1. Cs2MgF4 (space group I4/mmm): DFT (r2SCAN) formation energy -3.34 eV per atom
2. B1 N1 (space group P6₃/mmc, No. 194): DFT (r2SCAN) formation energy -1.38 eV per atom [experimental value: formation enthalpy = -254.4 kJ/mol (hexagonal, 298 K)]